DFT results

Compound	Space group	Case	Method	DD-RSH-CAM acceptor transition level of the defect relative to the valence band maximum [eV]	DD-RSH-CAM energy separation between the deepest defect level and the nearer of the VBM and CBM [eV]
ZrAlCuSiN4	Pc	C substituting for N (C(N))	the study of a defect in DD-RSH-CAM (with r2SCAN's lattice and size correction)	2.02	1.91